First-principles data

formula, space group, case, method, cleavage energy [J m⁻²]
Sn2S3Se, Cm, "sheet, 2 layers", r²SCAN+rVV10, 0.3
Zr2Sn2S5Se3, Pm, "sheet, 1 layer", PBE+D3(BJ), 0.4